Crystal & Symmetry & Case & Theory & Remark & Result & expt. \\
\hline
famatinite-type Cu3SbSe4 & - & Ga_Sb, 1 in 4 & r2SCAN meta-GGA & - & electronic density of states near the Fermi level (within about 0.4 eV) 0.392 states/eV per atom & - \\
O2SnV & R-3m & - & SCAN & - & electronic density of states near the Fermi level (within about 0.4 eV) 0.305 states/eV per atom; spin polarization near the Fermi level 70.77 %; maximum spin magnetic moment on a single atom 1.832 Bohr magnetons & - \\
Ca2InPd & P4/mmm & neutral H_i, 32-atom cell & HSE06 hybrid DFT & - & electronic density of states near the Fermi level (within about 0.4 eV) 0.418 states/eV per atom & - \\
GeSi3VW & P4mm & Sb_Ge, 1 in 4 & r2SCAN meta-GGA & - & electronic density of states near the Fermi level (within about 0.4 eV) 0.289 states/eV per atom & - \\
AlCr8Zr3 & P3m1 & - & r2SCAN-L & - & electronic density of states near the Fermi level (within about 0.4 eV) 1.020 states/eV per atom & - \\
PtSi4Ti3 & Pm & Mo_Ti (site 3 of 3), 1 in 12 & HSE06 hybrid DFT & - & electronic density of states near the Fermi level (within about 0.4 eV) 0.395 states/eV per atom & - \\
In3Ga2Te5 & C2/m & - & DFT (PBEsol) & - & electronic density of states near the Fermi level (within about 0.4 eV) 0.419 states/eV per atom & - \\
La6NbO12 & R-3 & Sr_La, 1 in 12 & r2SCAN meta-GGA & doubtful: the average over energy may be far from the value at the Fermi level itself, and can even change the other way & electronic density of states near the Fermi level (within about 0.4 eV) 0.897 states/eV per atom & - \\
IrTa(001) slab & Pmma & 14.4 Å film & vdW-DF-cx & - & electronic density of states near the Fermi level (within about 0.4 eV) 0.828 states/eV per atom & - \\
HfPt4Se9Te & P3m1 & - & r2SCAN meta-GGA & - & electronic density of states near the Fermi level (within about 0.4 eV) 0.205 states/eV per atom & - \\
Ag4CoCu3 & P3m1 & Pd_Ag (next to 9 Ag and 3 Cu), 6.25% Pd & DFT (PBEsol) & - & electronic density of states near the Fermi level (within about 0.4 eV) 0.522 states/eV per atom; spin polarization near the Fermi level -40.93 %; total magnetic moment per cell 6.347 Bohr magnetons; maximum spin magnetic moment on a single atom 1.691 Bohr magnetons & - \\
FeGe2 & I4/mcm & - & r2SCAN meta-GGA & - & electronic density of states near the Fermi level (within about 0.4 eV) 0.400 states/eV per atom; spin polarization near the Fermi level -5.74 %; maximum spin magnetic moment on a single atom 2.006 Bohr magnetons & ordered moment = 1 μB (for Fe, 4.2 K, approximate) \\